Compound & Method & Remark & E$_{f}$ (vs. CH$_{4}$(g), H$_{2}$(g)) [eV] \\
\hline
cyclic CCHCHCHCHCH adsorbed on the Rh(211) surface & optB88-vdW//rev-vdW-DF2 & the same calculation in rev-vdW-DF2 missed its lab check & 4.77 \\
CCHCHCHC adsorbed on Ru(10-11) & rev-vdW-DF2 & this method missed its lab check & 3.55 \\